Computed values

crystal  space group  system  functional  remark  formation enthalpy [eV per atom]
GaScO3  R32  -  DFT (PBE)  doubtful: it includes the strain energy of another functional's geometry  -2.62
CoRh  P-6m2  -  DFT (PBEsol)  -  0.07
B2NP  R3m  -  r2SCAN meta-GGA  doubtful: it includes the strain energy of another functional's geometry  -0.34
SnTaSe4  P2/m  atomically thin sheet, 1 monolayer  DFT-LDA  doubtful: it includes the strain energy of another functional's geometry  -0.46